DFT results

Cd3InGa2As3S3 (space group Pmm2, #25), carriers: holes | HSE06 with spin-orbit coupling where it matters, averaged at 300 K, over all directions | mean hole mass in HSE06 0.27 mₑ